reaction [Hf(HO2)(O2)(OH)3(H2O)]²⁻ + H2O2 ⇌ [Hf(HO2)2(O2)(OH)2]²⁻ + 2 H2O in aqueous solution, ligand, in any protonation state: peroxide | ωB97M-V/SMD//B3LYP-D4 with 12 explicit outer waters (remark: not checked against measurements, and ωB97M-V/SMD's mean absolute error on binding constants is 1.8 log units) | log K_eq at 25 °C 1.8 | standard-state reaction Gibbs free energy (25 °C) -10.4 kJ/mol
hydrolytic cleavage of Si(OSiH3)(CH3)2-OSiH3 (model cluster for low-k SiOCH) at its Si–O bond with the aid of H3PO4 in aqueous medium, reactants plus 3 explicit H2O, etchant conc. 1 M, direct non-adduct route | ωB97M-V/C-PCM//B3LYP-D4 (remark: this method missed its lab check; the change with temperature is unreliable) | lg(k/s⁻¹) per bond from Eyring theory at 80 °C and c(etchant) = 1 mol/L -5.5 | lg(k/s⁻¹) per bond from Eyring theory at 160 °C and c(etchant) = 1 mol/L -4.0
In-Zn-O in the amorphous phase (In:Zn at. ratio 1:1), Zn atom (bonded to 4 O at 1.94 to 2.07 Å), defect-free quenched configuration #4 | LAK on r2SCAN geometries (remark: such values missed their lab check; a learned potential made the glass) | C_Q (e²qQ/h) of ⁶⁷Zn 13.3 MHz
short-circuited CoSi2/o-Hf0.5Zr0.5O2/CoSi2 heterostructure (polar Pca2_1 phase, Co-terminated electrodes, all layers (001)-oriented), 8 cation planes thick, ordered alloy, fluorite-type CoSi2 strained to fit the film, abrupt single-domain model, polarization counted from cubic fluorite, polarized from bottom to top, with one O moved from the film's outermost layer into the electrode at the top interface, one per 53 Å², neutral cell | r2SCAN+rVV10 (remark: not checked against measurements; the electrode is strained by up to 5.1%; an unfinished lab check has two electrodes in the wrong order) | ΔE for O transfer (film → electrode) 3.61 eV
MgAl2O4 spinel (Fd-3m), Re on Mg's site | DD-RSH-CAM (remark: this charge state isn't settled) | Re–O nearest-neighbour bond length for charge -1 1.93 Å | distance of the Re atom from the lattice site, charge -1 0.50 Å | Re–O nearest-neighbour bond length for charge -2 1.93 Å | distance of the Re atom from the lattice site, charge -2 0.69 Å
loss of I⁺ from gas-phase FeI2⁺ leaving neutral FeI | ωB97M-V//ωB97X-D3(BJ) (remark: not checked against measurements; includes a large, rough spin-orbit shift; unsure, as CCSD(T) disagrees; a ground state's spin is unsure) | 0 K dissociation energy 4.20 eV
aqueous cleavage of the Si-C bond of Si(OH)3-CH2OH (a cluster model of a low-k film, as made or after a plasma) by F⁻, with 3 extra explicit water molecules and 1 M etchant, via an associative route | ωB97M-V/SMD//B3LYP-D4 (remark: this method missed its lab check) | relative electronic energy of the pre-reactive complex (separated reactants set to zero) -65.6 kJ/mol | electronic energy of TS1 (Si–F bond formation) relative to the isolated reactants -48.2 kJ/mol | E_elec rel. to isolated reactants (INT, adduct) -58.5 kJ/mol | electronic energy of TS2 (Si-C bond cleavage and H transfer) relative to the separated reactants 66.6 kJ/mol | relative electronic energy of the product complex (separated reactants set to zero) -163.2 kJ/mol
ionizing electron–ZrCl4(NH3) collision in the gas phase that yields the ZrCl4 cation, a neutral NH3 fragment and 2 free electrons | ωB97M-V//ωB97X-D3(BJ) (remark: not checked against measurements) | thermochemical threshold at 0 K 12.25 eV
gas-phase dissociative electron attachment e⁻ + MoOCl(NEt2) → MoO(NEt2)⁻ + Cl | PBE0-D3(BJ)//ωB97X-D3(BJ) (remark: not checked against measurements; a ground state's spin is unsure) | thermochemical threshold at 0 K 3.82 eV
Si (Fd-3m), recoiling Si atom, bonded to 4 Si, 144-atom cell at 0 K, kicked along [0.77 -1 0.16], 43° from pointing at a bonded neighbour, on a line that passes 0.7 Å from the Si atom 3.8 Å ahead, one trajectory after a recoil of 14.3 eV | PBEsol on r2SCAN geometries (remark: not checked against measurements) | trajectory's peak potential energy above that of the defect-free crystal 10.17 eV
Lu4PdGa12 (Im-3m, No. 229), at the r2SCAN equilibrium geometry | PBEsol + Boltzmann transport with a constant mean free path (remark: not checked against measurements) | transverse Lorentz-force magnetoresistance Δρ/ρ (mean over three axes, B × MFP = 100 T nm) 8.3 % | transverse Lorentz-force magnetoresistance Δρ/ρ (mean over three axes, B × MFP = 1000 T nm) 210 % | longitudinal orbital MR (three-axis average, field × mean free path = 100 T nm) 5.2 % | longitudinal orbital MR (three-axis average, field × mean free path = 1000 T nm) 46 %
a-HfO2 slab with 6.7 surface OH per nm², reaction O-H* + BuCHCH2 → O-(BuCHCH2·H)* (BuCHCH2 = 1-hexene), 1.19 nm² supercell, gas pressure 10 Pa | transition-state theory on HSE06-D3(BJ)//r2SCAN+rVV10 (remark: r2SCAN+rVV10 missed its lab check on sticking probabilities; one patch of a glass that a learned potential made) | Arrhenius activation energy referenced to the adsorbed state at 250 °C 1.87 eV | log10 of the first-order rate constant for reaction of the adsorbed species, in s⁻¹, at 250 °C -7.8 | log10(r_fwd / s⁻¹) per site at 250 °C, reverse reaction neglected -11.4